{"formula": "OH-terminated bixbyite Y2O3(111) with a bridging OH density of 3.1 nm⁻²", "case": "surface O atom (bonded to 3 Y, and to Al of the adsorbate; 0.3 Å below the adsorbate-free surface's top heavy atom) beside the adsorbed product of the step O-H* + AlMe3 → O-AlMe2* + CH4, coverage 0.52 per nm²", "xc": "r2SCAN ΔSCF on r2SCAN+rVV10 geometries", "remark": "its lab check passed, but had no case like this; the product may have lower forms", "O 1s BE (vs. E_vac of the adsorbate-free surface, one-point calibration to experiment) [eV]": 533.66, "O 1s binding energy shift relative to the substrate peak [eV]": 0.77, "O 1s XPS shift due to initial-state effects, measured from the substrate's own peak [eV]": 0.20, "final-state term of ΔEB(O 1s) relative to the substrate peak [eV]": 0.57}
{"formula": "anatase TiO2(001) hydroxylated to 4.7 terminal OH groups/nm²", "case": "surface O atom (bonded to Ti, and to Ti of the adsorbate; 0.1 Å below the adsorbate-free surface's top heavy atom; one of 2 alike) beside the adsorbed product of the step O-H* + O-Ti(NEt2)3* → (O)2Ti(NEt2)2* + HNEt2 (earlier: Ti(NEt2)4 binds at O-H and loses NEt2 as HNEt2), coverage 0.78 per nm²", "xc": "HSE06 ΔSCF on r2SCAN+rVV10 geometries", "remark": "its lab check passed, but had no case like this; the real surface's full reconstruction is left out; the product may have lower forms", "O 1s BE (vs. E_vac of the adsorbate-free surface, one-point calibration to experiment) [eV]": 535.72, "O 1s binding energy shift relative to the substrate peak [eV]": -0.04}
{"formula": "HfO2 (amorphous, 6.7 surface OH per nm²)", "case": "O atom (in C4H13HfN2O; bonded to H and Hf; accepting 2 H bonds from O) of the adsorbed product of the step O-Hf(NMe2)3* + H2O → O-Hf(NMe2)2(OH)* + HNMe2 (earlier: Hf(NMe2)4 binds at O-H and loses NMe2 as HNMe2), coverage 0.84 per nm²", "xc": "PBEsol ΔSCF on r2SCAN+rVV10 geometries", "remark": "its lab check passed, but had no case like this; one small patch, and a learned potential made the glass; the product may have lower forms", "O 1s BE (vs. E_vac of the adsorbate-free surface, one-point calibration to experiment) [eV]": 536.09, "O 1s binding energy shift relative to the substrate peak [eV]": 1.58}
{"formula": "Ge(100)-(2×1), with one OH and one H on each dimer, and every OH on the same side of the row", "case": "O atom (in HO4Ru; bonded to Ru) of reacted RuO4 (turned into HO4Ru (with H from the slab, on Ge)), coverage 0.78 per nm²", "xc": "r2SCAN ΔSCF on r2SCAN+rVV10 geometries", "remark": "its lab check passed, but had no case like this; other products may be lower; less sure, as electrons probably drifted into a level that the hole pulls down", "O 1s BE (vs. E_vac of the adsorbate-free surface, one-point calibration to experiment) [eV]": 535.19}
{"formula": "pristine copper (111) substrate", "case": "O atom (bonded to C and Ge) of intact adsorbed Ge(OMe)4, coverage 1.14 per nm²", "xc": "PBEsol ΔSCF on r2SCAN+rVV10 geometries", "remark": "its lab check passed, but had no case like this; at best metastable, as a reacted form is lower; the hole is probably overscreened in this small cell", "O 1s BE (vs. EF, one-point calibration to experiment) [eV]": 531.16}
{"formula": "hydroxylated monoclinic ZrO2(-111), with 4.5 bridging OH per nm²", "case": "O atom (bonded to C and Hf, and to Zr of the surface) of intact adsorbed Hf(MeCp)2Me(OMe), coverage 0.75 per nm²", "xc": "PBEsol ΔSCF on r2SCAN+rVV10 geometries", "remark": "its lab check passed, but had no case like this", "O 1s BE (vs. E_vac of the adsorbate-free surface, one-point calibration to experiment) [eV]": 535.90, "O 1s binding energy shift relative to the substrate peak [eV]": 1.08}
{"formula": "hydroxylated wurtzite ZnO(0001) (5.6 bridging OH/nm²)", "case": "surface O atom (bonded to H and Zn, and to Sn of the adsorbate; 0.7 Å above the adsorbate-free surface's top heavy atom) beside the adsorbed product of the step O-Sn(OMe)3* + H2O → O-Sn(OH)(OMe)2* + MeOH (earlier: Sn(OMe)4 monomer binds at O-H and loses OMe as MeOH), coverage 0.92 per nm²", "xc": "HSE06 ΔSCF on r2SCAN+rVV10 geometries", "remark": "its lab check passed, but had no case like this; the slab has an unscreened polarization field; the slab's own field lowers the top's lines by roughly 0.2 eV against the substrate's; the product may have lower forms", "O 1s BE (vs. E_vac of the adsorbate-free surface, one-point calibration to experiment) [eV]": 535.31, "O 1s binding energy shift relative to the substrate peak [eV]": 2.20}
{"formula": "bare In0.5Ga0.5As(110)", "case": "O atom (bonded to H and C) of intact adsorbed HCOOH, coverage 0.69 per nm²", "xc": "HSE06 ΔSCF on r2SCAN+rVV10 geometries", "remark": "its lab check passed, but had no case like this; the alloy is an ordered stand-in; less sure, as electrons probably drifted into a level that the hole pulls down", "O 1s BE (vs. E_vac of the adsorbate-free surface, one-point calibration to experiment) [eV]": 539.02}
{"formula": "α-quartz SiO2(10-10) with 7.6 vicinal silanols per nm²", "case": "surface O atom (bonded to H and Si, and to In of the adsorbate; donating an H bond to O; level with the adsorbate-free surface's top heavy atom) beside intact adsorbed InMe3, coverage 0.76 per nm²", "xc": "PBEsol ΔSCF on r2SCAN+rVV10 geometries", "remark": "its lab check passed, but had no case like this", "O 1s BE (vs. E_vac of the adsorbate-free surface, one-point calibration to experiment) [eV]": 538.27, "O 1s binding energy shift relative to the substrate peak [eV]": 0.20}
{"formula": "TiN(111) with a complete NH monolayer at the would-be N positions", "case": "O atom (bonded to Ru; accepting an H bond from N; one of 2 alike) of intact adsorbed RuO4, coverage 1.08 per nm²", "xc": "r2SCAN ΔSCF on r2SCAN+rVV10 geometries", "remark": "its lab check passed, but had no case like this; an idealized termination; a bond of the surface opens", "O 1s BE (vs. EF, one-point calibration to experiment) [eV]": 529.43}
{"formula": "bare InP(110)", "case": "O atom (bonded to Ru, and to In of the surface; one of 2 alike) of intact adsorbed RuO4, coverage 0.68 per nm²", "xc": "PBEsol ΔSCF on r2SCAN+rVV10 geometries", "remark": "its lab check passed, but had no case like this; partly dissociated, with a bond stretched by over 18%; at best metastable, as a reacted form is lower; less sure, as electrons probably drifted into a level that the hole pulls down", "O 1s BE (vs. E_vac of the adsorbate-free surface, one-point calibration to experiment) [eV]": 535.08}
{"formula": "bare θ-TaN(0001), ending in Ta", "case": "O atom (in CH2O; bonded to H and C, and to Ta of the surface) of reacted HCOOH (split into CH2O (on Ta) and O (on Ta)), coverage 1.12 per nm²", "xc": "RPBE ΔSCF on r2SCAN+rVV10 geometries", "remark": "its lab check passed, but had no case like this; the surface is metastable, as it has a lower form; other products may be lower", "O 1s BE (vs. EF, one-point calibration to experiment) [eV]": 532.68}
{"formula": "metal-insulator-metal stack of monoclinic (010) HfO2 with (001) TiN electrodes", "case": "O atom (bonded to 1 Mg at 1.92 Å, 1 Hf at 1.95 Å and 1 Ti at 1.96 Å; bonded to the added Mg; 2.0 Å into the monoclinic HfO2(010) from the electrode's outer plane) at Mg on Hf's site (3.2 Å into the monoclinic HfO2(010) from the electrode's outer plane) in a stack", "xc": "LAK ΔSCF on r2SCAN geometries", "remark": "atoms' shifts narrowly missed their lab check; one small model of the interface; the stack has a lower, rebuilt form; the oxide's binding energies are probably too high", "Fermi-level-referenced O 1s binding energy (calibrated with one measured line) [eV]": 530.28}
{"formula": "W(110)-(2×1) with 0.5 ML of O in threefold hollow sites", "case": "surface O atom (bonded to 3 W, and to Si of the adsorbate; 0.2 Å above the adsorbate-free surface's top heavy atom) beside reacted SiMe3Cl (split into C3H9Si (on O) and Cl (on W)), coverage 0.88 per nm²", "xc": "RPBE ΔSCF on r2SCAN+rVV10 geometries", "remark": "its lab check passed, but had no case like this; other products may be lower", "O 1s BE (vs. EF, one-point calibration to experiment) [eV]": 531.69}
{"formula": "hydroxylated α-Al2O3 (0001) facet with bridge-bonded OH at a surface concentration of 15.3/nm²", "case": "O atom (in a molecule with no bond to the surface; bonded to C; one of 2 alike) of intact adsorbed CoCp(CO)2, coverage 0.73 per nm²", "xc": "PBEsol ΔSCF on r2SCAN+rVV10 geometries", "remark": "its lab check passed, but had no case like this", "O 1s BE (vs. E_vac of the adsorbate-free surface, one-point calibration to experiment) [eV]": 538.34, "O 1s binding energy shift relative to the substrate peak [eV]": 4.00}
{"formula": "rutile SnO2(110) hydroxylated to 4.7 terminal OH and 4.7 bridging OH per nm²", "case": "O atom (in HOZn; bonded to H and Zn; accepting an H bond from O) of the adsorbed product of the step O-ZnEt* + H2O → O-Zn(OH)* + C2H6 (earlier: ZnEt2 binds at O-H and loses Et as C2H6), coverage 0.78 per nm²", "xc": "r2SCAN ΔSCF on r2SCAN+rVV10 geometries", "remark": "its lab check passed, but had no case like this; the product may have lower forms", "O 1s BE (vs. E_vac of the adsorbate-free surface, one-point calibration to experiment) [eV]": 536.28, "O 1s binding energy shift relative to the substrate peak [eV]": 0.28, "O 1s XPS shift due to initial-state effects, measured from the substrate's own peak [eV]": -1.20, "final-state term of ΔEB(O 1s) relative to the substrate peak [eV]": 1.48}
{"formula": "hydroxyl-terminated hexagonal La2O3(0001) with a surface OH density of 10.0 nm⁻²", "case": "surface O atom (bonded to 2 H and La; donating an H bond to O; 0.1 Å above the adsorbate-free surface's top heavy atom) beside intact adsorbed acetylacetone (enol), coverage 0.83 per nm²", "xc": "r2SCAN ΔSCF on r2SCAN+rVV10 geometries", "remark": "its lab check passed, but had no case like this; one of several forms of this termination; the surface is metastable, as it has a lower form; at best metastable, as a reacted form is lower; a bond of the surface opens; a little less sure, as it converged slowly", "O 1s BE (vs. E_vac of the adsorbate-free surface, one-point calibration to experiment) [eV]": 536.96}
{"formula": "(2×2)-O/Ru(0001) (0.25 ML, hcp hollow)", "case": "surface O atom (bonded to 3 Ru, and to Si of the adsorbate; 0.1 Å above the adsorbate-free surface's top heavy atom) beside intact adsorbed SiBr4, coverage 0.99 per nm²", "xc": "PBEsol ΔSCF on r2SCAN+rVV10 geometries", "remark": "its lab check passed, but had no case like this; at best metastable, as a reacted form is lower", "O 1s BE (vs. EF, one-point calibration to experiment) [eV]": 531.72}
{"formula": "Si(100)-(2×1) with every dimer capped by one OH and one H, the OH groups aligned on one side of the row", "case": "surface O atom (bonded to H and Si, and to Ga of the adsorbate; donating an H bond to O; 0.1 Å below the adsorbate-free surface's top heavy atom) beside intact adsorbed GaCl3, coverage 0.85 per nm²", "xc": "PBEsol ΔSCF on r2SCAN+rVV10 geometries", "remark": "its lab check passed, but had no case like this; the surface is metastable, as it has a lower form", "O 1s BE (vs. E_vac of the adsorbate-free surface, one-point calibration to experiment) [eV]": 537.49}
{"formula": "clean (10-10) surface of AlN", "case": "O atom (in C5H2F5O2; bonded to H and C, and to Al of the surface; donating an H bond to O) of reacted hexafluoroacetylacetone (enol) (split into C5H2F5O2 (on Al and N) and F (on Al)), coverage 1.08 per nm²", "xc": "HSE06 ΔSCF on r2SCAN+rVV10 geometries", "remark": "its lab check passed, but had no case like this; other products may be lower", "O 1s BE (vs. E_vac of the adsorbate-free surface, one-point calibration to experiment) [eV]": 539.39}
{"formula": "bare β-Si3N4 (0001) surface", "case": "O atom (bonded to N, and to Si of the surface) of intact adsorbed N2O, coverage 0.67 per nm²", "xc": "HSE06 ΔSCF on r2SCAN+rVV10 geometries", "remark": "its lab check passed, but had no case like this; the surface is metastable, as it has a lower form; less sure, as electrons probably drifted into a level that the hole pulls down", "O 1s BE (vs. E_vac of the adsorbate-free surface, one-point calibration to experiment) [eV]": 538.77}
{"formula": "pristine molybdenum (110) substrate", "case": "O atom (in C11H10Co2O5; bonded to C) of the adsorbed product of the step CCTBA → CO* + C11H10Co2O5* (CCTBA dissociates at its Co-C bond), coverage 0.89 per nm²", "xc": "r2SCAN ΔSCF on r2SCAN+rVV10 geometries", "remark": "its lab check passed, but had no case like this; the product may have lower forms; a charge-transfer final state, so the main line may lie higher", "O 1s BE (vs. EF, one-point calibration to experiment) [eV]": 532.73}
{"formula": "β-phase Ga2O3(001) with an amorphous SiO2 overlayer", "case": "mean line of the regular O atoms inside the β-Ga2O3 in a stack", "xc": "r2SCAN ΔSCF on HSE06 geometries", "remark": "one small model of the interface", "core-level O 1s binding energy (from the valence band maximum of β-Ga2O3, calibrated to one measured line) [eV]": 528.76}
{"formula": "monoclinic HfO2(001) between Ti3AlC(001) electrodes", "case": "O atom (bonded to 3 Hf at 2.00 to 2.14 Å; 2.7 Å from the defect's centre; 4.3 Å into the monoclinic HfO2(001) from the electrode's outer plane) at Mg on Hf's site (2.9 Å into the monoclinic HfO2(001) from the electrode's outer plane) in a stack", "xc": "LAK ΔSCF on r2SCAN geometries", "remark": "atoms' shifts narrowly missed their lab check; one small model of the interface; the stack's own moments are left out; the oxide's binding energies are probably too high", "Fermi-level-referenced O 1s binding energy (calibrated with one measured line) [eV]": 531.30}
{"formula": "orthorhombic Hf0.5Zr0.5O2 slab between the (111) surfaces of two TiN electrodes, with a further 5.6 O atoms per square nanometre", "case": "O atom (bonded to 2 Hf at 1.99 to 2.21 Å and 2 Zr at 2.12 to 2.65 Å; 2.7 Å from the defect's centre; 4.0 Å into the orthorhombic Hf0.5Zr0.5O2 from the electrode's outer plane that the polarization points towards) at H on O's site (1.9 Å into the orthorhombic Hf0.5Zr0.5O2 from the electrode's outer plane that the polarization points towards) in a stack", "xc": "r2SCAN ΔSCF", "remark": "atoms' shifts narrowly missed their lab check; one small model of the interface; the oxide has a head-to-head domain wall; the oxide's binding energies are probably too high", "Fermi-level-referenced O 1s binding energy (calibrated with one measured line) [eV]": 531.27}
{"formula": "InGaZnO4 (amorphous, 6.9 surface OH per nm²)", "case": "surface O atom (bonded to Ga and In; 1.2 Å below the adsorbate-free surface's top heavy atom) beside the adsorbed product of the step O-H* + O-AlMe(OiPr)* → (O)2Al(OiPr)* + CH4 (earlier: AlMe2(OiPr) monomer binds at O-H and loses Me as CH4), coverage 0.86 per nm²", "xc": "r2SCAN ΔSCF on r2SCAN+rVV10 geometries", "remark": "its lab check passed, but had no case like this; one small patch, and a learned potential made the glass; the surface is metastable, as it has a lower form; the product may have lower forms", "O 1s BE (vs. E_vac of the adsorbate-free surface, one-point calibration to experiment) [eV]": 533.93, "O 1s binding energy shift relative to the substrate peak [eV]": -0.61, "O 1s XPS shift due to initial-state effects, measured from the substrate's own peak [eV]": -0.84, "final-state term of ΔEB(O 1s) relative to the substrate peak [eV]": 0.23}